DFT results

| Crystal | System | Method | Remark | Ground-state Bader charge of Mg [e] | Q_Bader of Mg (final state, incl. core-hole charge) [e] |
|---|---|---|---|---|---|
| clean MgO(100) slab | surface Mg atom (bonded to 5 O, and to Cl of the adsorbate; 0.3 Å above the adsorbate-free surface's top heavy atom) beside reacted SiMe3Cl (split into C3H9Si (on O) and Cl (on Mg)), adsorption density 0.71 nm⁻² | r2SCAN on r2SCAN+rVV10 geometries | other products may be lower | 1.68 | 2.25 |